cesium silver copper oxide (Cs2AgCuO4) (Amm2, no. 38), (010) slab, 7.8 Å thick layer
functional: HSE06
computed minimum direct energy gap: 2.832 eV